## Fe1 Mo4 Ti5 (space group P4/mmm)
DFT (PBEsol) results
average DOS within approximately ±0.2 eV of the Fermi level: 1.311 states/eV per atom

## Cu2MoCl6 (space group R-3), +1.5% biaxial strain in the (0001) plane
rev-vdW-DF2 results
average DOS within approximately ±0.2 eV of the Fermi level: 0.501 states/eV per atom
spin polarisation near the Fermi level: 99.99 %
largest atomic spin magnetic moment: 1.753 μB
elastic strain energy: 1.376 meV per atom
mean in-plane stress (negative in compression): 0.879 GPa

## Al1 O1 Zr2 (space group P6_3/mmc), constrained to the Ti2AlO lattice
HISS results
average DOS within approximately ±0.2 eV of the Fermi level: 0.310 states/eV per atom

## ScB2 (scandium diboride) (space group C2/m), constrained to the ScC2 lattice
HSE06 hybrid DFT results
average DOS within approximately ±0.2 eV of the Fermi level: 0.294 states/eV per atom

## Ba1 In3 Mg1 (space group I-4m2)
LDA (VWN) results
average DOS within approximately ±0.2 eV of the Fermi level: 0.341 states/eV per atom

## Sc3Ir2Cd3 (space group P-62m)
r2SCAN meta-GGA results
average DOS within approximately ±0.2 eV of the Fermi level: 0.603 states/eV per atom
Hill-averaged shear modulus GH: 41.55 GPa
modulus of elasticity (Hill average): 110.2 GPa
elastic stiffness constant C11: 165.1 GPa
elastic stiffness constant C12: 90.76 GPa
elastic stiffness constant C13: 71.18 GPa

## N5 Sr2 Zr2 (space group P4/mmm)
DFT (PBEsol) results
average DOS within approximately ±0.2 eV of the Fermi level: 0.555 states/eV per atom
Hill-averaged shear modulus GH: 38.93 GPa
modulus of elasticity (Hill average): 105.2 GPa
elastic stiffness constant C11: 190.1 GPa
elastic stiffness constant C12: 95.26 GPa
elastic stiffness constant C13: 85.10 GPa

## W2S3 (space group P21/m), +0.5% biaxial strain in the (001) plane
GFN1-xTB (tight binding) results
average DOS within approximately ±0.2 eV of the Fermi level: 0.260 states/eV per atom
elastic strain energy: 0.398 meV per atom
mean in-plane stress (negative in compression): 0.886 GPa

## Lu4SnSiS2 (space group I-4m2), on the lattice of Y4SnSiS2
rev-vdW-DF2+U results
average DOS within approximately ±0.2 eV of the Fermi level: 0.211 states/eV per atom

## Re4 Ta1 Ti1 (space group F-43m), constrained to the TiTaCr4 lattice
r2SCAN meta-GGA results
average DOS within approximately ±0.2 eV of the Fermi level: 0.841 states/eV per atom

## full-Heusler TiRu2Ga
vdW-DF-cx results
average DOS within approximately ±0.2 eV of the Fermi level: 0.872 states/eV per atom
average Fermi velocity: 3.383 10⁵ m/s

## Co7 Cu1 N2 (space group P4/mmm)
LAK results
average DOS within approximately ±0.2 eV of the Fermi level: 0.551 states/eV per atom
spin polarisation near the Fermi level: -82.97 %
largest atomic spin magnetic moment: 2.067 μB

## Cr2 Ge2 Sc1 (space group I4/mmm)
r2SCAN meta-GGA results
average DOS within approximately ±0.2 eV of the Fermi level: 0.395 states/eV per atom
largest atomic spin magnetic moment: 3.267 μB

## Au4 Bi1 Sb1 Sn2 (space group I-4m2)
HSE06 hybrid DFT results
average DOS within approximately ±0.2 eV of the Fermi level: 0.342 states/eV per atom

## Pt2 Se4 Te2 Zr1 (space group Cm)
rev-vdW-DF2 results
average DOS within approximately ±0.2 eV of the Fermi level: 0.249 states/eV per atom

## Ag2 Ba1 Si1 (space group R3m)
vdW-DF2 results
average DOS within approximately ±0.2 eV of the Fermi level: 0.590 states/eV per atom
average Fermi velocity: 4.068 10⁵ m/s